## InGaZnO4 (space group P2/m), Ga on In's site, Ga and Zn ordered in rows, charge 0, on the In site with 6 O at 2.17 to 2.23 Å, atom: Ga with 6 O at 2.01 to 2.12 Å, part of the defect
PBEsol ΔSCF on r2SCAN geometries results
remark: such values missed their lab check, which had only other elements
Ga 2p core-level shift relative to the perfect crystal: -0.03 eV